Crystal & Space group & Case & Functional & Remark & Result \\
\hline
Mg2GaAl3O8 & No. 160 & -1.2% isotropic strain within the (10-10) plane & SevenNet-l3i5 (machine-learned potential) & - & E_strained − E_unstrained 3.138 meV/atom; average in-plane normal stress (+ tensile, − compressive) -4.278 GPa \\
Ta2Ru4CoNi & No. 123 & -3% uniaxial deformation along [001], cell otherwise fixed & mBEEF & doubtful & E_strained − E_unstrained 16.10 meV/atom \\
SrCa2Cu9 & No. 166 & -2% isotropic strain within the (0001) plane & PET-OMat-S (machine-learned potential) & - & E_strained − E_unstrained 4.284 meV/atom; average in-plane normal stress (+ tensile, − compressive) -2.147 GPa \\
B2 HfRu & No. 221 & +1.5% [111] uniaxial strain & PET-MAD-S 1.6 (machine-learned potential) & - & E_strained − E_unstrained 1.798 meV/atom; uniaxial stress σ (positive in tension) 2.316 GPa \\
Ag3Au3In2 & No. 5 & +3% isotropic strain within the (001) plane & r²SCAN & doubtful & E_strained − E_unstrained 7.174 meV/atom \\
Ti3Sn & No. 221 & -0.8% isotropic strain within the (001) plane & HSE06 & - & E_strained − E_unstrained 0.680 meV/atom; average in-plane normal stress (+ tensile, − compressive) -0.635 GPa \\
SnGe4Se3Te2 & No. 107 & -2% isotropic strain within the (110) plane & r²SCAN & - & E_strained − E_unstrained 8.833 meV/atom; average in-plane normal stress (+ tensile, − compressive) -2.776 GPa \\
MgB4 & No. 62 & +3.6% isotropic strain within the (001) plane & PBEsol & - & E_strained − E_unstrained 20.50 meV/atom; average in-plane normal stress (+ tensile, − compressive) 10.05 GPa \\
L10 CoPt & No. 123 & -2.25% isotropic strain within the (001) plane & OFR2 & doubtful & E_strained − E_unstrained 19.38 meV/atom \\
FeCoNi2 & Pmm2 & +1.5% shear strain between [001] and [100] & EAM (force field) & - & E_strained − E_unstrained 0.872 meV/atom; shear component of the stress tensor 1.658 GPa \\
Li2PbSnS2Se2 & No. 3 & +0.75% isotropic strain within the (001) plane & r²SCAN & - & E_strained − E_unstrained 0.374 meV/atom; average in-plane normal stress (+ tensile, − compressive) 0.341 GPa \\
Bi3Se4 & No. 166 & -3% isotropic strain within the (0001) plane & r2SCAN+D3(BJ) & doubtful & E_strained − E_unstrained 11.86 meV/atom \\
Ge5Si7C4 & Pm & +2% uniaxial strain along [001], other dimensions held & MACE-MPA-0 (machine-learned potential) & - & E_strained − E_unstrained 3.423 meV/atom; uniaxial stress σ (positive in tension) 3.430 GPa \\
MnNi2 & No. 11 & +1.5% [100] uniaxial strain & r²SCAN & doubtful & E_strained − E_unstrained 0.994 meV/atom; uniaxial stress σ (positive in tension) 2.266 GPa \\
ε-Ti2N & No. 136 & +1.2% isotropic strain within the (100) plane & PET-OMAD-S (machine-learned potential) & - & E_strained − E_unstrained 0.153 meV/atom; average in-plane normal stress (+ tensile, − compressive) 4.445 GPa \\
Ba2CuAuAs2 & C2/m & +1.5% shear strain between [010] and [100] & MACE-MPA-0 (machine-learned potential) & - & E_strained − E_unstrained 0.577 meV/atom; shear component of the stress tensor 0.457 GPa \\